MgCN2 (#166) | hybrid DFT (HSE06) | calculated minimum direct band gap: 5.91 eV | calculated band gap with SOC: 5.08 eV
YbTaF7 (P21/m) | hybrid DFT (HSE06) | calculated minimum direct band gap: 1.55 eV | calculated band gap with SOC: 0.99 eV | calculated Eg^dir (with SOC): 0.99 eV
K2TlRuCl6 (P-1) | hybrid DFT (HSE06) | calculated minimum direct band gap: 2.03 eV
Tb2O2S (#164) | hybrid DFT (HSE06) (remark: 4f levels left out) | calculated minimum direct band gap: 4.37 eV
Mo2CrRbO8 (#164) | hybrid DFT (HSE06) | calculated minimum direct band gap: 4.34 eV
C7H4N2O2Se (P21) | hybrid DFT (HSE06) | calculated minimum direct band gap: 2.80 eV | calculated band gap with SOC: 2.69 eV
CsScP2Se2S5 (C2) | hybrid DFT (HSE06) | calculated minimum direct band gap: 2.65 eV | calculated band gap with SOC: 2.64 eV
rhodonite (MnSiO3) (#2) | hybrid DFT (HSE06) | calculated minimum direct band gap: 4.31 eV